Calculations on the reaction CH3C(CH3)CHC(CH3)CH3* → Hdmpd* + H* on Ru(10-15) (Hdmpd: 2,4-dimethyl-1,3-pentadiene) with rev-vdW-DF2 (remark: not checked against measurements) yield a reaction energy relative to isolated adsorbed species, without coadsorbate interactions of -0.66 eV.
With HSE06-D3(BJ)//r2SCAN+rVV10, we obtain for the reaction N-H* + Ru(tmm)(CO)3 → N-Ru(CO)3(tmm·H)* (Ru(tmm)(CO)3 = tricarbonyl(trimethylenemethane)ruthenium) at a full inhibitor layer of pivalic acid (bound by tBuCOOH + NH2* → C5H9O2* + NH3; 3.4 per nm²), less one molecule per cell, on amorphous Si3N4 with 4.3 NH2 and 4.3 NH per nm² (1.16 nm² cell) (remark: not checked against measurements; its edge-sharing tetrahedra may be unusually reactive; one patch of a glass that a learned potential made; the slab has a lower form) a ΔE_rxn (separated reactants → adsorbed products) of 1.23 eV.
Calculations on H atom transfer from adsorbed CH3CHCH3 to the Si-terminated (112) surface of tetragonal WSi2, leaving CH3CCH3* with optB88-vdW//rev-vdW-DF2 (remark: not checked against measurements) yield a reaction energy relative to isolated adsorbed species, without coadsorbate interactions of 0.57 eV.
Calculations on the reaction Sc(Cp)* → Sc(cyclo[CCHCHCHCH])* + H* on Al/Sc-terminated Al3Sc(111) precovered with 13.8 Al per nm² (A = 1.16 nm²) with r2SCAN+rVV10//rev-vdW-DF2 (remark: this method puts whole depositions too far uphill; the surface itself rearranges) yield a reaction energy relative to isolated adsorbed species, without coadsorbate interactions of 0.55 eV.
With HSE06-D3(BJ)//r2SCAN+rVV10, we obtain for the reaction O-H* + HfCl4 → O-HfCl3* + HCl (first ligand exchange) on hydroxylated monoclinic HfO2(-111) with 2.3 terminal and 2.3 bridging OH/nm² (surface supercell of 1.31 nm²) (remark: not checked against measurements) an E_rxn (separated products vs. separated reactants) of -2.05 eV, an E(adsorbed products) − E(separated reactants), before desorption of -2.42 eV and a product desorption energy of 0.36 eV.
With rev-vdW-DF2, we obtain for the reaction Ru(chd)(CO)3* → Ru(cyclo[CH2CHCHCHCHCH])(CO)3* + H* on Ru/Si-terminated CsCl-type RuSi(110) (chd: 1,3-cyclohexadiene) (remark: this method puts whole depositions too far uphill) a reaction energy relative to isolated adsorbed species, without coadsorbate interactions of -1.18 eV.
With rev-vdW-DF2, we obtain for the decomposition AlHF* → AlH* + F* over Al-terminated γ-TiAl(110) (remark: this method puts whole depositions too far uphill) a reaction energy relative to isolated adsorbed species, without coadsorbate interactions of 0.28 eV.
Calculations on the elementary step H2O* + O* → 2OH* on TiN(100) with mixed N/Ti termination with rev-vdW-DF2 (remark: not checked against measurements) yield a reaction energy relative to isolated adsorbed species, without coadsorbate interactions of -0.63 eV.